Computed values

crystal, symmetry, system, method, remark, result
MeNH2 adsorbed on bare Ru(0001), -, "adsorbed as the whole molecule, 0.99 per square nanometre", r2SCAN+rVV10, -, "E_def,surf 0.05 eV; deformation energy of the adsorbate 0.02 eV; interaction energy (E_int) of the distorted fragments, adsorbate and surface -1.59 eV; E_ads,nl (nonlocal dispersion part of the adsorption energy) -0.30 eV"
titanium diphosphide (TiP2), Pnma, "after r2SCAN structural relaxation, unit cell with b < a < c", HSE06, -, ballistic conductance per unit area across the (001) plane 0.109 ×10¹⁵ S/m²; ballistic conductance per unit area across the (100) plane 0.182 ×10¹⁵ S/m²; ballistic conductance per unit area across the (010) plane 0.192 ×10¹⁵ S/m²; ballistic conductance per unit area across the (110) plane 0.196 ×10¹⁵ S/m²; ballistic conductance per unit area across the (101) plane 0.167 ×10¹⁵ S/m²; ballistic conductance per unit area across the (011) plane 0.183 ×10¹⁵ S/m²
a-InGaZnO (In:Ga:Zn = 2:1:1), -, "Ga atom (bonded to 4 O; 3.95 Å from the defect) at an O vacancy (charge 0; the missing O was bonded to 2 In and 2 Zn; nearest metals Zn at 1.6 Å, In at 1.9 Å, In at 2.2 Å, Zn at 2.4 Å and In at 3.5 Å)", HSE06 on r2SCAN geometries, "such values missed their lab check; a learned potential made the glass; the sign means little, as η is near 1", C_Q (e²qQ/h) of ⁷¹Ga 18.1 MHz
wurtzite AlN with Zn on 8.33% of the cation sites and Si on 8.33% of the cation sites, -, "stress-free, one quasi-random Al40Zn4Si4N48 cell, single domain", r²SCAN, not checked against measurements, second-order elastic constant C11 395 GPa; second-order elastic constant C12 136 GPa; second-order elastic constant C13 105 GPa; second-order elastic constant C33 379 GPa; second-order elastic constant C44 117 GPa
OH-terminated amorphous SiO2 (4.1 OH nm⁻²), -, "C atom (in CH3; bonded to 3 H, and to O of the surface) of reacted CH2 (turned into CH3 (with H from the slab, on O)), adsorbate coverage of 0.69 per nm²", r2SCAN ΔSCF on r2SCAN+rVV10 geometries, "its lab check passed, but had no case like this; one small patch, and a learned potential made the glass; the surface is metastable, as it has a lower form; other products may be lower", "C 1s core-level binding energy (CLBE, from the surface's pre-adsorption vacuum level, aligned to one measured peak) 292.46 eV"
Co substituting for Al at the Σ5 (310)[001] symmetric tilt grain boundary in CsCl-type RuAl, -, 3.55 solute atoms per nm², r²SCAN, -, nearest-neighbor Co-Al distance (shortest) 2.40 Å; nearest-neighbor Co-Ru distance (shortest) 2.51 Å; smallest distance between two Co atoms 2.98 Å; net atomic charge of the Co solute from Bader analysis -0.14 e; expansion normal to the boundary relative to the clean boundary -0.09 Å; local magnetic moment on the Co solute 1.89 μB
t-phase Hf0.5Zr0.5O2 (P42/nmc) with 6.25% La (cation-site basis) and 1.56% compensating O vacancies (O-site basis), -, "unstressed, disorder represented by a single Hf15Zr15La2O63 quasirandom cell", LDA, the same calculation in r2SCAN+rVV10 missed its lab check, "⟨ε^S⟩, static relative permittivity 61.1; minimum principal value of the static relative permittivity tensor at fixed strain 22.7; intermediate principal static dielectric constant (strain-clamped) 57.4; maximum principal value of the clamped static dielectric tensor (constant strain) 103.1"
the reaction CFO* → CF* + O* on Ir(111), -, -, rev-vdW-DF2, this method missed its lab check, transition-state energy relative to the adsorbed reactant 1.78 eV
"Cu(100), with half a layer of Cl in fourfold hollows (c(2×2))", -, "reaction SiMe3(NMe2) → C5H14NSi* + H* (by C-H scission, on the surface's metal atoms; SiMe3(NMe2) = (dimethylamino)trimethylsilane), 1.01 nm² cell, gas at 10 Pa", transition-state theory on optB88-vdW//r2SCAN+rVV10, r2SCAN+rVV10 missed its lab check on sticking probabilities, "activation energy of the reaction from the adsorbed state, from the local Arrhenius slope at 250 °C 1.42 eV; log10(k/s⁻¹) from the adsorbed state at 250 °C -2.3; log10 of the reverse rate constant in s⁻¹ at 250 °C 5.4; log10 of the reaction probability at 250 °C -12.9"
aqueous transformation of the reactants NH3 and Al(OH)2(OAl(OH)2(H2O))(H2O) into the products Al(OH)2(NH2)(H2O) and Al(OH)3(H2O), -, "1 M in pure H2O, no dissociation, no explicit solvent waters", PBE0-D3(BJ)/SMD//B3LYP-D4, checked against only a few measurements, G(products) − G(reactants) at 25 °C 13.9 kJ/mol
"InGaZnO4 (amorphous, low density, 4.75 g/cm³)", -, "Zn atom (bonded to 3 O at 1.82 to 2.02 Å), quenched structure 8, no defects", r2SCAN with semicore states, such values missed their lab check; a learned potential made the glass, electric quadrupole interaction constant C_Q(⁶⁷Zn) 55.3 MHz
amorphous Al2O3 with 7.2 OH per nm², -, "surface O atom (bonded to 2 Al, and to C of the adsorbate; 1.9 Å below the adsorbate-free surface's top heavy atom) beside intact adsorbed CF2, coverage 0.90 per nm²", r2SCAN on r2SCAN+rVV10 geometries, "one small patch, and a learned potential made the glass; the surface is metastable, as it has a lower form; at best metastable, as a reacted form is lower; a bond of the surface opens", O Bader charge (ground state) -1.45 e; q_Bader(O) with the core hole (hole charge included) -0.84 e
HfF4 (amorphous), -, "reaction Hf* + 4 F* + CH4(g) → Hf vacancy + HfF3(CH3)(g) + HF(g) at a top Hf atom (originally bonded to 6 F), surface unit cell of 1.39 nm²", HSE06-D3(BJ)//r2SCAN+rVV10, r2SCAN+rVV10 missed its lab check on which materials etch; one site of one small amorphous model, "overall reaction energy, normalized per atom removed 4.87 eV"
gaseous PtOF2⁺, -, "doublet, cation of: difluorooxoplatinum", PBE0-D3(BJ)//ωB97X-D3(BJ), -, E_el(quartet) − E_el(doublet) 0.47 eV
RuSi, Pm-3m, -, PBEsol on rescaled r2SCAN geometries, not checked against measurements, bulk Sharvin conductance per unit area in the [1-21] direction at 300 K 0.454 ×10¹⁵ S/m²
germanium (Ge), Fd-3m, "ordered alloy with Si on 1 of 2 Ge sites, electrically neutral F-43m cell of GeSi, shear loading along [11-2] on (111), fully relaxed apart from the imposed shear", RPBE, not checked against measurements; earlier instabilities weren't tested, "τ_ideal (true shear stress, first peak) 6.55 GPa; engineering shear strain γ at the ideal shear strength 29.9 %; relative change in theoretical shear strength compared with the undoped material 32.6 %"
the Al vacancy on Al/Y-terminated C15 Al2Y(111), -, "ideal cut, lowest-energy termination", RPBE, the same calculation in r2SCAN missed its lab check on pure metals' adatoms; a lower path may exist; a lower form of the defect may exist; uses lower magnetic states in which it wasn't relaxed; this ideal face wouldn't be stable in equilibrium, "migration barrier 2.30 eV; ΔE_f + ΔE_m for diffusive transport, stoichiometric crystal at 300 °C 3.55 eV"
a-InGaZnO (In:Ga:Zn = 1:1:2), -, O vacancy (charge +1), LAK on r2SCAN geometries, not checked against measurements; a learned potential made the glass; such forms are almost never the stable ones; some sites may ionize in a larger cell; some sites aren't minima in HSE06, "second-moment width √M_2 of the whole EPR spectrum from In, Ga and H hyperfine couplings (mean value for 36 sites) 170.0 mT; smallest overall electron spin resonance rms line width due to In, Ga and H hyperfine structure among 36 sites 10.5 mT; second-moment width √M_2 of the whole EPR spectrum from In, Ga and H hyperfine couplings (highest of 36 sites) 555.1 mT; 1σ spread over 36 sites in the rms width of the full EPR spectrum due to In, Ga and H hyperfine splittings 157.1 mT"
ordered Hf0.5Zr0.5O2, P21, "point defect B(Hf), ordered alloy", HSE06, a charge may not be stable; the host's gap may be too narrow; not checked against measurements, charge-state transition level (2+/+) referenced to the VBM 0.84 eV; charge-state transition level (2+/+) under the CBM 4.91 eV
H_i in a-In-Ga-Zn-O (In:Ga:Zn = 2:3:1), -, realization no. 1 of the 174-atom cell, r²SCAN, a learned potential made the glass; not checked against measurements, "E_mean over all O sites − E_min (lowest found), charge state +1 0.87 eV; energy standard deviation across all O sites, charge +1 0.42 eV"
Zr-doped antipolar orthorhombic Pbca HfO2 with 25% of the cation sites occupied by Zr, -, "unstressed, disorder represented by a single Hf24Zr8O64 quasirandom cell", HSE06 on r2SCAN+rVV10 geometries, not checked against measurements, E − E_Pca2_1 -11.9 meV per formula unit
bare W(110), -, "reaction TaCl5 → TaCl4* + Cl* (dissociative adsorption), 1.13 nm² cell", r2SCAN+rVV10, not checked against measurements, "reaction energy from separated reactants to product -5.02 eV; reaction energy at the most stable site found, from separated reactants to product -5.52 eV"
an adlayer of atomic I on Al-terminated Al3Ti(110), -, 1.4 nm² cell, rev-vdW-DF2, not checked against measurements, mean energy of formation per adsorbate from I2(g) at 0.7 per nm² -1.59 eV; mean energy of formation per adsorbate from I2(g) at 2.1 per nm² -1.61 eV; mean energy of formation per adsorbate from I2(g) at 2.9 per nm² -1.61 eV; mean energy of formation per adsorbate from I2(g) at 3.6 per nm² -1.62 eV; mean energy of formation per adsorbate from I2(g) at 4.3 per nm² -1.62 eV; mean energy of formation per adsorbate from I2(g) at 5.0 per nm² -1.56 eV
vanadium–lanthanum neutral-atom pair in isolation, -, most stable electronic state found within the spin-unrestricted approach, scalar-relativistic ωB97M-V, unlike r2SCAN's, difference between the numbers of majority- and minority-spin electrons at 1.3 Å 2; difference between the numbers of majority- and minority-spin electrons at 1.4 Å 2; difference between the numbers of majority- and minority-spin electrons at 1.5 Å 2; difference between the numbers of majority- and minority-spin electrons at 1.6 Å 2; difference between the numbers of majority- and minority-spin electrons at 1.8 Å 2
perovskite SrTiO3 with 1 Ga for Ti and 1 Nb for Ti in 4 formula units, -, "lowest arrangement found, stress-free, space group P4/m, pseudocubic axes a ≤ b ≤ c", LDA, the same calculation in PBEsol on the r2SCAN+rVV10 structure missed its lab check, ion-clamped dielectric constant in the a direction 5.52; electronic dielectric constant ε_∞ along b 5.52; c-axis electronic dielectric constant 5.57
wurtzite GaN with La on 8.33% of the cation sites, -, "(0001) film at -2% biaxial strain, one quasi-random Ga44La4N48 cell, single domain", r2SCAN+rVV10, this method missed its lab check, "d33,f along the film normal 1.81 pm/V"
otherwise clean Si0.25Ge0.75(001)-2×1, -, "reaction H* + H* → H2(g) (recombinative desorption) at the two atoms of one dimer (Si-H and Si-H), 2.51 nm² cell", rev-vdW-DF2//r2SCAN+rVV10, not checked against measurements; one random arrangement of the alloy, reaction energy to the separated products 1.69 eV; energy change of reaction up to the adsorbed products 1.63 eV; E_des (product) 0.06 eV
gas-phase dissociation AsH(NMe2)⁺ → AsH⁺ + NMe2, -, -, ωB97M-V//ωB97X-D3(BJ), not checked against measurements, E_diss at 0 K 5.00 eV
c-silicon, -, "point defect Ni(Si), charge -1, spin 1/2, about Cs symmetry, nucleus: Si with 4 Si at 2.35 to 2.36 Å, 3.85 Å from the atom with the most spin, mean of 2 alike", PBEsol on HSE06 geometries, not the lowest state that a search found; the ground state is unsure; the isotropic part lacks core polarization, isotropic ²⁹Si hyperfine parameter A_iso -25.8 MHz; anisotropic ²⁹Si hyperfine constant b (A∥ = a + 2b) -3.47 MHz
Si2N2O, Cmc21, "Cu on Si's site, charge -1, spin 1, about C1 symmetry, nucleus: N with 2 Si at 1.67 Å and 1 Cu at 1.87 Å, 1.87 Å from the atom with the most spin", r2SCAN on HSE06 geometries, -, ¹⁴N quadrupole coupling constant e²qQ/h -1.58 MHz; spin density integrated over the atom's Voronoi cell 0.196 electrons
wurtzite Al0.75Sc0.25N with Zn on 8.33% of the cation sites and Si on 8.33% of the cation sites, -, "stress-free, one quasi-random Al28Sc12Si4Zn4N48 cell", PBEsol, not checked against measurements, lattice parameter a 3.222 Å; c-axis length 5.000 Å
wurtzite aluminum nitride, -, "point defect Zn(Al), -1 charge state, 1 × 10²⁰ defects per cm³, excluding scattering by free carriers, isotropic average", PBEsol (partly with r2SCAN force constants) + T-matrix and Boltzmann transport, the same calculation in r2SCAN missed its lab check on dopants that give free carriers; the defect's scattering is probably a little low, phonon thermal conductivity degradation (T = 300 K) 52 %; excess thermal resistivity at 300 K 3.4 m K/kW